DFT results

## MoV6 [#12], (100) face, slab thickness = 8.9 Å
PET-MAD-S 1.6 (machine-learned potential) results
E_surf: 3.12 J m⁻²

## Au3Sc [#59], (100) face, slab thickness = 9.6 Å
PBEsol results
E_surf: 1.25 J m⁻²

## CdSbO2Cl [#11], (110) face, slab thickness = 13.2 Å
r2SCAN+rVV10 results
E_surf: 0.58 J m⁻²

## SnAgCl3 [#148], (0001) face, slab thickness = 12.0 Å
PBEsol results
E_surf: 0.01 J m⁻²

## NiPtO2 [#166], (11-20) face, slab thickness = 8.5 Å
HSE06 results
remark: not the ground state; doubtful: it includes the strain energy of another functional's geometry
E_surf: 1.04 J m⁻²

## ZnNiPt2 [#139], (100) face, slab thickness = 5.8 Å
MACE-MPA-0 (machine-learned potential) results
E_surf: 1.70 J m⁻²

## Ti5NbCo4 [P4/mmm], (110) surface, 6.3 Å film
optB88-vdW results
remark: doubtful: it includes the strain energy of another functional's geometry
E_surf: 2.12 J m⁻²

## CoV5 [#65], (010) face, slab thickness = 12.2 Å
PBEsol results
E_surf: 3.18 J m⁻²

## Ga5IrZr3 [#189], (10-10) face, slab thickness = 23.0 Å
r2SCAN results
E_surf: 1.51 J m⁻²

## rutile TiO2, (110) face, slab thickness = 6.5 Å
PBEsol results
E_surf: 0.43 J m⁻²
experimental value: TiO2 (rutile, P42/mnm): mean surface energy 2.2 J/m² (calorimetry)

## In2PSb [P-3m1], (10-10) surface, 6.9 Å film
HSE06 results
remark: doubtful: it includes the strain energy of another functional's geometry
E_surf: 0.35 J m⁻²

## ReMoS2Te2 [#44], (110) face, slab thickness = 5.0 Å
vdW-DF-cx results
remark: doubtful: it includes the strain energy of another functional's geometry
E_surf: 0.79 J m⁻²